Calculated properties

Formula; Space group; Functional; Mean nearest-neighbour (NN) distance of platinum for a coordination number of 4 [Å]
PtPdTe2O6; P-1; r2SCAN+rVV10; 2.012